Calculated properties

Within rev-vdW-DF2, H2 on F-precovered Mo(321) (10.8 F/nm²) (simulation cell of 1.11 nm² in the surface plane) (remark: this method missed its lab check on clean surfaces; it may split as it lands; it binds differently on the clean surface) is found to have a change in adsorption energy from the clean surface (positive if weaker) of 0.37 eV.
Al(CH3)3 on Ru(0001) with 5.9 preadsorbed CH3 per nm² (simulation cell of 1.02 nm² in the surface plane) was studied in RPBE//rev-vdW-DF2 (remark: the same calculation in rev-vdW-DF2 missed its lab check on clean surfaces; the layer rearranges into a higher form than its reference, and a lower one may exist; an adsorbed state may be short-lived), where its change in adsorption energy from the clean surface (positive if weaker) equals 0.91 eV.